Relaxed structures from a DFT study of Be on C's site in SiC (P63mc); 4H polytype, on the quasi-cubic site of C

They can include metastable forms, forms that only their symmetry keeps from distorting, and reference structures, such as a clean host or a free molecule. Many lattices were held, and may come from another functional. Learned potentials proposed many of the starting structures, and made any amorphous part.

A supercell with the defect (1 Be, 79 C and 80 Si atoms, charge -1, net moment 1 μB), relaxed in HSE06:
160
Lattice="-6.1558 10.6622 0 7.6948 -2.6655 -10.0772 -12.3116 -5.3311 0" pbc="T T T"
Si 0.004 -5.327 -10.075
Si -4.613 2.673 -10.076
C -6.149 -5.324 -8.186
C -3.087 -5.336 -8.189
C -4.644 -2.663 -8.192
C -1.618 -2.671 -8.189
Be 1.491 -2.694 -8.216
C 4.683 -2.65 -8.186
C -7.693 -2.646 -8.191
C -9.238 -0.007 -8.189
C -6.151 0.008 -8.192
C -3.072 0.001 -8.187
C 0.003 -0.002 -8.185
C 3.118 0.044 -8.185
C -7.703 2.643 -8.191
C -10.752 2.664 -8.188
C -4.611 2.675 -8.186
C -1.539 2.667 -8.189
C 1.536 2.663 -8.189
C -6.198 5.276 -8.188
C -3.076 5.337 -8.186
C 0.001 5.334 -8.187
Si -4.617 -6.222 -7.559
Si -3.113 -3.555 -7.562
Si -6.167 -3.549 -7.562
Si -7.691 -0.88 -7.564
Si -4.616 -0.888 -7.565
Si -1.533 -0.907 -7.558
Si 4.628 -0.88 -7.553
Si -9.23 1.766 -7.561
Si -6.152 1.783 -7.565
Si -3.079 1.778 -7.561
Si -0.001 1.774 -7.557
Si 3.089 1.797 -7.561
Si -7.712 4.417 -7.562
Si -1.541 4.445 -7.557
Si 1.534 4.437 -7.562
Si -4.629 4.463 -7.557
Si 0.028 7.113 -7.557
Si -0.11 -3.608 -7.518
Si 1.596 -0.812 -7.489
Si -2.977 7.126 -7.497
C -7.695 -6.218 -5.653
C -6.162 -3.553 -5.666
C -3.091 -3.558 -5.666
C -9.236 -3.549 -5.665
C -10.779 -0.892 -5.668
C -7.696 -0.886 -5.671
C -4.617 -0.889 -5.672
C -1.534 -0.896 -5.661
C -12.305 1.778 -5.659
C -9.235 1.773 -5.666
C -6.155 1.781 -5.671
C -3.079 1.778 -5.667
C -0.005 1.777 -5.661
C -10.776 4.441 -5.662
C -7.705 4.435 -5.666
C -1.541 4.441 -5.661
C -4.622 4.455 -5.661
C 1.544 -0.856 -5.607
C -6.202 7.084 -5.605
C -3.047 7.101 -5.611
Si -6.154 0.004 -5.05
Si -3.072 -0.004 -5.05
Si -4.618 2.676 -5.05
Si -4.628 7.992 -5.064
Si -9.227 -5.32 -5.017
Si -6.156 -5.328 -5.037
Si -7.7 -2.662 -5.048
Si -4.618 -2.666 -5.048
Si -1.554 -2.674 -5.021
Si -9.239 -0.004 -5.05
Si -0.003 0.005 -5.024
Si -13.838 2.669 -5.018
Si -10.768 2.666 -5.038
Si -7.696 2.667 -5.048
Si -1.542 2.666 -5.04
Si 1.536 2.664 -5.041
Si -9.236 5.331 -5.04
Si -6.172 5.325 -5.022
Si -3.076 5.331 -5.026
Si -0.002 5.332 -5.041
C -10.776 -2.668 -3.15
C -7.704 -2.67 -3.167
C -4.612 -2.668 -3.166
C -12.314 -0.001 -3.151
C -9.244 -0.007 -3.169
C -6.156 0 -3.168
C -3.071 -0.004 -3.168
C -7.694 2.669 -3.166
C -4.616 2.673 -3.167
C -4.619 7.994 -3.153
C -9.227 -5.328 -3.134
C -0.005 0.001 -3.138
C -13.841 2.671 -3.133
C -10.77 2.666 -3.148
C -1.541 2.665 -3.15
C -12.308 5.334 -3.147
C -9.234 5.33 -3.148
C -6.159 5.32 -3.133
C -3.079 5.327 -3.139
C -7.705 7.999 -3.132
Si -6.157 -1.791 -2.551
Si -7.708 0.892 -2.551
Si -4.603 0.897 -2.551
Si -10.772 -4.443 -2.516
Si -7.69 -4.439 -2.513
Si -12.313 -1.778 -2.52
Si -9.233 -1.777 -2.523
Si -3.083 -1.772 -2.518
Si -13.851 0.89 -2.517
Si -10.772 0.887 -2.521
Si -1.541 0.888 -2.516
Si -6.154 3.546 -2.518
Si -15.392 3.552 -2.519
Si -12.304 3.559 -2.511
Si -9.228 3.553 -2.518
Si -3.08 3.552 -2.517
Si -10.769 6.225 -2.518
Si -7.695 6.219 -2.514
Si -4.62 6.219 -2.519
Si -6.157 8.883 -2.518
C -6.158 -1.813 -0.689
C -7.725 0.9 -0.687
C -4.586 0.904 -0.687
C -10.77 -4.442 -0.622
C -12.311 -1.776 -0.624
C -9.233 -1.778 -0.627
C -13.851 0.891 -0.624
C -10.776 0.888 -0.626
C -1.534 0.89 -0.622
C -6.152 3.546 -0.621
C -15.39 3.551 -0.623
C -12.304 3.559 -0.618
C -9.226 3.554 -0.621
C -3.075 3.556 -0.621
C -13.849 6.218 -0.621
C -10.766 6.225 -0.621
C -7.694 6.22 -0.619
C -4.619 6.218 -0.622
C -9.237 8.892 -0.62
C -6.155 8.885 -0.621
Si -6.156 -0.007 -0.114
Si -12.309 -5.331 -0.001
Si -10.771 -2.665 -0.001
Si -12.315 0 -0.002
Si -9.23 0 0
Si -3.084 0.008 -0.003
Si -7.687 2.645 -0.003
Si -13.848 2.668 -0.004
Si -10.766 2.663 0
Si -4.614 2.653 -0.002
Si -1.539 2.665 0
Si -15.388 5.328 -0.002
Si -9.233 5.33 -0.002
Si -6.157 5.323 -0.002
Si -3.079 5.332 -0.003
Si -10.784 8.01 -0.004
Si -7.7 7.999 -0.001
Si -4.619 7.993 -0.002
